electron-induced heterolytic cleavage of gas-phase Rh(PF₃) into the Rh cation and the PF₃ anion; PBE0-D3(BJ)//ωB97X-D3(BJ) (remark: not checked against measurements; an atom's spin-orbit lowering may be too small); Eth (thermochemical, 0 K) 9.90 eV
gas-phase dissociative electron attachment e⁻ + TeMe(vinyl) → TeMe + C2H3⁻; r2SCAN-D4//ωB97X-D3(BJ) (remark: not checked against measurements); Eth (thermochemical, 0 K) 2.01 eV
electron-attachment-induced cleavage of vapor-phase SeOBr into neutral SeO and the atomic bromine anion; PBE0-D3(BJ)//ωB97X-D3(BJ) (remark: not checked against measurements); Eth (thermochemical, 0 K) -1.35 eV
gas-phase dissociative ionization e⁻ + AlCl(NHMe) → Al(NHMe) + Cl⁺ + 2 e⁻; r2SCAN-D4//ωB97X-D3(BJ) (remark: not checked against measurements); Eth (thermochemical, 0 K) 16.69 eV